First-principles data

B substituting for Si at the (131) twin boundary in C54 TiSi2 (one solute atom per 0.73 nm², with a the shortest axis and c the longest) was studied in PBEsol (remark: not checked against measurements), where its segregation energy at the most stable site, relative to a substitutional site in bulk TiSi2 (negative = favorable segregation) equals -0.85 eV.